Computed values

NaMnVO4 in #62; r²SCAN+U; magnetic moment per atom: 0.0 μ_B/atom
Sc4CSb2 in I4/mmm; r²SCAN (remark: the magnetic order is undecided); magnetic moment per atom: 0.2 μ_B/atom